DFT results

Q: What does rev-vdW-DF2 give for BiCuS₃ (No. 161) (at 6 GPa)?
A: The enthalpy with the R-3c phase taken as zero is -211.4 meV atom⁻¹.